{"formula": "one Zr adatom at the A step of Pd(111), the step with a square microfacet", "xc": "transition-state theory on PBEsol", "remark": "the same calculation in r2SCAN+rVV10 missed its lab check on barriers; the adatom is metastable, as it's lower once it enters or rearranges the surface", "on-terrace surface-diffusion hopping rate per path at 25 °C [s⁻¹]": 6.8e+10, "on-terrace surface-diffusion hopping rate per path at 100 °C [s⁻¹]": 1.4e+11}